gaseous [LiH]2
functional: PBE0-D3(BJ)
central-atom-to-ligand Li-H distance: 1.750 Å
intrinsic atomic orbital charge on the central Li: 0.74 e
net Bader charge on the Li center: 0.88 e
r(M···M) between the two central atoms: 2.268 Å

gaseous LiH⁻, doublet, anion of: lithium hydride
functional: ωB97X-D3(BJ)
remark: more diffuse functions might bind the anion more
Li–H interatomic distance: 1.668 Å